Calculated properties

* baddeleyite-type HfO2, complex formed by a substitutional Lu impurity at the Hf site and a substitutional Sn impurity at the Hf site (Lu(Hf)–Sn(Hf)), 0 charge state, S = 1/2, symmetry close to C1: DD-PBE0 on HSE06 geometries total spin population on the Hf atoms -0.02 electrons, total spin population on the Lu atoms 0.01 electrons, total spin population on the O atoms 1.02 electrons, total spin population on the Sn atoms -0.01 electrons